{"compound": "akatoreite (Mn9Al2Si8O24(OH)8)", "method": "r2SCAN+U", "mean electron mass [m_e]": 0.48}
{"compound": "BiCrGeO5", "space_group": "P-1", "method": "r2SCAN+U", "energy above hull [meV/atom]": 33, "density [g/cm³]": 7.07, "formation energy with spin-orbit coupling [eV/atom]": -1.835}
{"compound": "Li5ReO5", "space_group": "C2/m", "method": "r2SCAN shifted to the HSE06 gap", "refractive index at 589 nm (along a)": 1.72, "refractive index at 589 nm (perpendicular to the ab plane)": 2.02, "refractive index at 589 nm (along b)": 2.90}
{"compound": "SrTaO2N", "space_group": "Cc", "method": "DFT (r2SCAN)", "mean electron mass [m_e]": 0.58}